1. a Ga dangling bond (backed by three N) with Zn in place of the Ga near the interface of Si3N4 on the polar faces of Al0.25Ga0.75N, 0.6 Å into the Al0.25Ga0.75N from interface 1, the metal face, (0001), of Al0.25Ga0.75N against Si3N4: DFT-r2SCAN (remark: one site in one model; shallow levels aren't counted) stable charge across the gap of Al0.25Ga0.75N 0.00 e